DFT results

Crystal	Space group	Functional	DMFT-calculated visible light transmission (VLT) through a 10 nm metal layer [%]	E_g from paramagnetic DMFT optics [eV]	DMFT optical spectral weight below 0.5 eV relative to band theory [%]	Optical absorption coefficient α at λ = 5000 nm (DMFT) [per μm]	Reflectance at a wavelength of 5000 nm from dynamical mean-field theory [%]	Share of incident solar energy absorbed by a flat surface in DMFT [%]
Fe5AlS8	P3m1	r²SCAN+DMFT at 600 K with no U on the anions and a fixed double counting	54	0.0	90	18.8	75	58
Fe2Al2SiTe2	C2/m	r²SCAN+DMFT at 600 K with no U on the anions and a fixed double counting	57	0.0	74	21.1	74	66